Computed values

TlPb2InSe4 (space group Cmmm), (010) surface / r²SCAN / surface energy: 0.23 J/m^2
(021) Cs₇O₂I₃ surface (space group Cmmm, No. 65) / r2SCAN+rVV10 / surface energy: 0.21 J/m^2